Calculations on diffusion of the interstitial N along the coincidence interface of RuAl(110) with Si-terminated 3C-SiC(111) (matched at 13:20 surface cells, rotated by 16.1°, SiC strained by 0.8% and -1.3%) with PBEsol (remark: the same calculation in r2SCAN missed its lab check; an idealized interface) yield an energy of the defect at the boundary minus that of the same defect in bulk RuAl of -1.18 eV.